Calculated properties

- Y8FeSb3TeSe3 (C2/m): SevenNet-l3i5 (machine-learned potential) highest zone-centre vibration of the computed cell 181.4 cm⁻¹, energy of mixing from Y8FeSb3Te4 and Y8FeSb3Se4 in the R-3m structure 17.28 meV/atom
- ordered Mg0.5Cd1.5Ge (Pn-3m): PET-OMat-S (machine-learned potential) highest zone-centre vibration of the computed cell 188.0 cm⁻¹, energy of mixing from Mg2Ge and Cd2Ge in the Fm-3m structure 5.487 meV/atom
- Pb5SnSe5S (Pm): PET-OMat-S (machine-learned potential) highest zone-centre vibration of the computed cell 172.7 cm⁻¹, energy of mixing from Pb5SnS6 and Pb5SnSe6 in the P2/m structure 4.148 meV/atom
- Ag5AuSn2 (Amm2): GGA-PBEsol highest zone-centre vibration of the computed cell 165.1 cm⁻¹